formula & space group & case & method & remark & result & lab value \\
\hline
PtCu & P3m1 & - & MEAM (force field) & - & atomic volume 13.8 Å^3/atom & - \\
CaSrHf$_{2}$O$_{6}$ & Amm2 & - & SevenNet-l3i5 (machine-learned potential) & without LO-TO splitting & highest-frequency Γ mode without LO–TO splitting 766 cm-1 & - \\
BaSrHfSnO$_{6}$ & P4/nmm & - & PBEsol & - & CBM effective mass 0.31 m_e & - \\
In5NAs4 & I-4m2 & - & vdW-DF & - & ΔE$_{f}$ -0.11 eV atom⁻¹ & - \\
Ba3ZrSn2O9 & Cmmm & -2.25% biaxial strain in the (001) plane & PBE & - & atomic volume 14.4 Å^3/atom & - \\
Sn$_{2}$SiGe$_{3}$ & P3m1 & +2% (0001) biaxial strain & GFN1-xTB (tight binding) & - & atomic volume 27.0 Å^3/atom & - \\
half-Heusler HfNiSi & - & -1.5% (001) biaxial strain & PBEsol & - & theoretical density 9.595 g cm⁻³; average nearest-neighbor distance ⟨d$_{NN}$⟩ 2.462 Å; minimum first-shell coordination distance d$_{min}$ of Hf 2.462 Å; longest Hf bond length in the first coordination shell 2.462 Å; out-of-plane strain normal to (001) 1.113 % & - \\
Ge$_{5}$Si$_{7}$ & P3m1 & - & SevenNet-l3i5 (machine-learned potential) & - & atomic volume 21.7 Å^3/atom & - \\
O3-type NaCrS$_{2}$ & - & -2% (0001) biaxial strain & MACE-MPA-0 (machine-learned potential) & - & E$_{strain}$ 7.640 meV per atom; average in-plane stress (σ$_{xx}$ + σ$_{yy}$)/2 (tensile > 0) -3.390 GPa & - \\
NbWS$_{3}$Se & P3m1 & - & LDA & doubtful: it includes the strain energy of another functional's geometry & ΔE$_{f}$ -1.07 eV atom⁻¹ & - \\
Th$_{5}$Sb$_{3}$ & P6$_{3}$/mcm & - & r2SCAN+D3(BJ)+SOC & doubtful: it includes the strain energy of another functional's geometry & ΔE$_{f}$ -0.80 eV atom⁻¹ & - \\
zircon-type LuVO$_{4}$ & I4$_{1}$/amd & - & PBE+U & - & lattice parameter a 7.064 Å; cell length c 6.278 Å & a = 7.023, c = 6.231 Å (zircon, 298 K, powder XRD Rietveld) \\
SnSi$_{3}$C$_{4}$ & Pmm2 & - & PBEsol & - & incompressibility 197 GPa & - \\
CaAl$_{2}$SnO$_{6}$ & R32 & 15 GPa & rigid-ion Morse (force field) & - & atomic volume 9.4 Å^3/atom & - \\
SrFeCO$_{2}$ & P4/mmm & - & PBEsol & - & ΔE$_{f}$ -0.86 eV atom⁻¹ & - \\
In$_{2}$Ga$_{3}$As$_{5}$ & C2 & - & PBE & - & ΔE$_{f}$ -0.30 eV atom⁻¹ & - \\
Bi$_{2}$FeAlO$_{6}$ & R3 & +1.5% (0001) biaxial strain & WC & - & highest spin moment of any atom 3.711 Bohr magnetons & - \\
SrCaFeBiO$_{6}$ & F$\bar{4}$3m & - & PBEsol & not the ground state & atomic volume 13.1 Å^3/atom & - \\
Sb$_{2}$TaReO$_{8}$ & I$\bar{4}$ & - & PBE & - & near-E$_{F}$ spin polarization 4.52 %; highest spin moment of any atom 0.259 Bohr magnetons & - \\
MoSeTe & P$\bar{6}$m2 & - & SevenNet-0+D3(BJ) (machine-learned potential) & - & atomic volume 22.2 Å^3/atom & - \\
GeSi$_{5}$ & I$\bar{4}$m2 & (001)-plane biaxial strain: -2.25%, cell clamped out of plane & PBE & - & softest optical mode frequency at q = 0 (negative if unstable) 105.7 cm-1 & - \\
Ge$_{2}$ZrSnO$_{6}$ & P4/mmm & - & PBE & - & CBM effective mass 0.31 m_e & - \\
Sn$_{4}$S$_{7}$Se & P3m1 & - & PBEsol+D3(BJ) & - & harmonic mean of the directional hole effective masses 0.559 m_e & - \\
SbGaAlN3 & Cc & - & HSE06@PBE & - & calculated bandgap energy 2.40 eV & - \\